{"formula": "AgCo2F12", "sg": "P-1", "xc": "r2SCAN+U+rVV10", "energy above hull [meV/atom]": 49, "density [g/cm³]": 4.16}
{"formula": "InGa2AlS6", "sg": "C2/c", "xc": "DFT-r2SCAN", "elastic constant (C11) [GPa]": 118, "elastic constant (C12) [GPa]": 44.9, "elastic constant (C13) [GPa]": 50.1, "elastic constant (C22) [GPa]": 128, "elastic constant (C23) [GPa]": 57.7, "elastic constant (C33) [GPa]": 135}
{"formula": "C12H8CdN8S2", "sg": "No. 2", "xc": "r2SCAN with spin–orbit coupling", "valence spin splitting [meV]": 0.00, "valence spin splitting coefficient α [eV Å]": 0.00, "conduction spin splitting [meV]": 0.00, "conduction spin splitting coefficient α [eV Å]": 0.00}
{"formula": "ordered ZrAs0.2P0.8", "sg": "No. 71", "xc": "DFT-r2SCAN", "interband ε2 (3 eV)": 12, "interband ε2 (5 eV)": 9.6}